{"formula": "BaCo2N2", "sg": "I4/mcm, No. 140", "xc": "DFT-r2SCAN", "lattice parameter along the a axis [Å]": 6.024, "unit-cell edge length c [Å]": 9.023, "density [g/cc]": 5.746, "average nearest-neighbour interatomic distance [Å]": 2.028, "shortest interatomic distance [Å]": 1.738}
{"formula": "PtAu2", "sg": "I4/mmm, No. 139", "xc": "DFT-r2SCAN", "lattice parameter along the a axis [Å]": 2.885, "unit-cell edge length c [Å]": 12.03}